Zr4IrPt7Ag4 in Immm, middle one of the dopant pairs by optB88-vdW → electronic density of states near the Fermi level (within about 0.4 eV) 0.379 states/eV per atom
Au4AgCu2Sn5 in P3m1, Pt-for-Au substitution (site 2 of 4), substituted fraction x = 1/12 by mBEEF → electronic density of states near the Fermi level (within about 0.4 eV) 0.368 states/eV per atom
CoAsS in Pmn21, Se-for-S substitution, substituted fraction x = 1/8 by HISS → electronic density of states near the Fermi level (within about 0.4 eV) 0.002 states/eV per atom
Ca2Pd2Cu4P5 in I4/mmm, neutral Pd-site vacancy, cell size N_atoms = 26 by GGA-PBEsol → electronic density of states near the Fermi level (within about 0.4 eV) 0.288 states/eV per atom
YPtAs in P63/mmc, neutral As-on-Pt antisite, 36-atom cell by r²SCAN+SOC → electronic density of states near the Fermi level (within about 0.4 eV) 0.295 states/eV per atom
Pt4Cu3 in R3, Au-for-Pt substitution (site 1 of 2), substituted fraction x = 1/16 by HISS → electronic density of states near the Fermi level (within about 0.4 eV) 0.430 states/eV per atom
MgZnSn in Cmc21, Li-for-Zn substitution, substituted fraction x = 1/8 by r²SCAN → electronic density of states near the Fermi level (within about 0.4 eV) 0.207 states/eV per atom
CoCu in R-3m, Au substituting for Cu (next to 3 Co and 9 Cu), 25% Au by MS-PBEl → electronic density of states near the Fermi level (within about 0.4 eV) 0.637 states/eV per atom, spin polarization P close to the Fermi level -53.34 %, total spin moment per cell 7.084 μ_B, maximum local spin moment 1.864 μ_B
MgMnSn in P4/nmm, As-for-Sn substitution, substituted fraction x = 1/8 by r²SCAN → electronic density of states near the Fermi level (within about 0.4 eV) 0.428 states/eV per atom, spin polarization P close to the Fermi level -32.25 %, total spin moment per cell 30.99 μ_B, maximum local spin moment 4.043 μ_B
Nb4N5 in I4/m by r²SCAN+D3(BJ) → electronic density of states near the Fermi level (within about 0.4 eV) 0.221 states/eV per atom
TiRuGe in Pnma, Si-for-Ge substitution, substituted fraction x = 1/8 by HISS → electronic density of states near the Fermi level (within about 0.4 eV) 0.111 states/eV per atom
LaRu in P63/mmc, neutral O interstitial, 32-atom cell by HSE03 (remark: doubtful) → electronic density of states near the Fermi level (within about 0.4 eV) 0.401 states/eV per atom
Rh7Ni2 in P-31m, Fe-for-Ni substitution, substituted fraction x = 1/6 by HSE → electronic density of states near the Fermi level (within about 0.4 eV) 0.713 states/eV per atom, spin polarization P close to the Fermi level 2.19 %, total spin moment per cell 17.61 μ_B, maximum local spin moment 3.712 μ_B
Y2Al3Si2 in C2/m, Ta substituting for Y, 1 in 8 by HISS → electronic density of states near the Fermi level (within about 0.4 eV) 0.216 states/eV per atom
Nb6PtGe in Pm-3, neutral Nb-on-Ge antisite, 32-atom cell by SOGGA11 → electronic density of states near the Fermi level (within about 0.4 eV) 1.067 states/eV per atom
Co3Zn in P4/mmm, neutral Co-on-Zn antisite, 32-atom cell by r²SCAN → electronic density of states near the Fermi level (within about 0.4 eV) 0.628 states/eV per atom, spin polarization P close to the Fermi level -58.20 %, total spin moment per cell 44.31 μ_B, maximum local spin moment 1.947 μ_B